DFT results

Formula & Space group & Case & Method & Result \\
\hline
Al2Te2Se & Cc & temperature: 600, bands: hse06, doping: 19 & Boltzmann transport at a constant relaxation time (r2SCAN's bands fitted to HSE06's, with spin-orbit coupling) & Seebeck coefficient with 10¹⁹ electrons per cm³ at 600 K from the bands alone -505 μV/K; conductivity mass with 10¹⁹ electrons per cm³ at 600 K 0.59 mₑ; complexity factor with 10¹⁹ electrons per cm³ at 600 K 8.8; peak power factor with electrons at 600 K for 10 fs 70.1 μW/(cm K²); peak power factor with electrons at 600 K for 10 fs along the best axis 99.1 μW/(cm K²); ratio of the best axis's peak power factor with electrons at 600 K to the worst axis's at that doping 3.4 \\
KNbSe2 & P63/mmc & temperature: 600, doping: 19 & a constant relaxation time in r2SCAN with spin-orbit coupling & Seebeck coefficient with 10¹⁹ electrons per cm³ at 600 K from the bands alone -534 μV/K; Seebeck coefficient with 10¹⁹ holes per cm³ at 600 K from the bands alone 365 μV/K \\
Sr3P4 & Fdd2 & temperature: 600, bands: hse06, doping: 19 & Boltzmann transport at a constant relaxation time (r2SCAN's bands fitted to HSE06's, with spin-orbit coupling) & Seebeck coefficient with 10¹⁹ electrons per cm³ at 600 K from the bands alone -449 μV/K; conductivity mass with 10¹⁹ electrons per cm³ at 600 K 0.80 mₑ; complexity factor with 10¹⁹ electrons per cm³ at 600 K 2.9; peak power factor with electrons at 600 K for 10 fs 29.8 μW/(cm K²); peak power factor with electrons at 600 K for 10 fs along the best axis 44.5 μW/(cm K²); ratio of the best axis's peak power factor with electrons at 600 K to the worst axis's at that doping 4.4 \\
Al2GeTe & I-42d & temperature: 600, bands: hse06, doping: 19 & Boltzmann transport at a constant relaxation time (r2SCAN's bands fitted to HSE06's, with spin-orbit coupling) & Seebeck coefficient with 10¹⁹ electrons per cm³ at 600 K from the bands alone -372 μV/K; conductivity mass with 10¹⁹ electrons per cm³ at 600 K 0.40 mₑ; complexity factor with 10¹⁹ electrons per cm³ at 600 K 3.4; peak power factor with electrons at 600 K for 10 fs 25.9 μW/(cm K²); peak power factor with electrons at 600 K for 10 fs along the best axis 30.5 μW/(cm K²); ratio of the best axis's peak power factor with electrons at 600 K to the worst axis's at that doping 1.9 \\